Simulation summary

With r2SCAN, we obtain for alpha-iron tetraphosphide (001) (terminated by half a plane of P over P, 2 P and Fe, from the bulk band edges) a CBM depth below vacuum of 4.29 eV.
With r2SCAN, we obtain for the (100) surface of Co2TiSi (Fm-3m) (ending in 2 Co over TiSi) a work function φ of 4.11 eV.
With r²SCAN with HSE06 band edges, we obtain for the oxygen self-interstitial in X2-YSO (C2/c, #15) (remark: further charges may be stable) a no. of unpaired e⁻ (charge +2) of 0.00, a no. of unpaired e⁻ (charge +1) of 1, a no. of unpaired e⁻ (charge 0) of 0.00 and a no. of unpaired e⁻ (charge -2) of 0.00.
Calculations on a vacant antimony site in Sb4(P2Se6)3 (P21/c, #14) (at (0.39, 0.21, 0.64), Wyckoff 4e, for the growth condition that minimizes the defect's E_f) with r²SCAN+rVV10 with HSE06 band edges (remark: further charges may be stable) yield a defect formation energy E^f for a mid-gap Fermi level of 0.67 eV.
With r2SCAN, we obtain for Sr3AlO4F (112) (I4/mcm, #140) (terminated by half a plane of Sr4O2 over 2 O) an average surface stress (f_xx + f_yy)/2 (positive in tension) of -0.2 N/m.
Calculations on Mg4VN4 (001) (P-1, #2) (terminated by half a plane of Mg over N, from the bulk band edges) with HSE06 yield an E_vac − E_VBM of 4.12 eV.
With r²SCAN+rVV10, we obtain for a small electron polaron in C10H6N2O4 (P-1, #2) (remark: the carrier may be free) a self-trapping energy E_ST of 0.10 eV, a depth of the level below the bottom of the conduction band of 0.34 eV and an energy cost of the lattice distortion of 0.24 eV.
Calculations on fluorine substituting for sulfur in BaTb2S4 (Pnma, #62) (Wyckoff position 4c at (0.48, 0.25, 0.28), growth conditions giving the defect its lowest formation energy) with r²SCAN+rVV10 with HSE06 band edges yield a defect formation energy at the valence band maximum (q = +1) of -1.56 eV and a defect formation energy at the valence band maximum (q = 0) of 0.98 eV.
Calculations on a neutral vacant manganese site in GdFeO3-type bismuth manganite (Mn-rich growth conditions) with r²SCAN+U yield a change in total magnetic moment of -7 μ_B.
Calculations on a neutral vacant tellurium site in double perovskite Sr2CoTeO6 (Te-rich growth conditions) with r²SCAN+U yield an energy of formation of 9.36 eV.
With r2SCAN, we obtain for AuCrS2 (01-15) (R-3m, #166) (terminated by half a plane of Au over S) a specific surface energy of 0.78 J/m².
With r2SCAN, we obtain for Nd2Ni2Al (011) (Immm, #71) (terminated by Nd over Ni) a Nd surface-atom displacement along the outward normal, referenced to the slab center of 0.12 Å.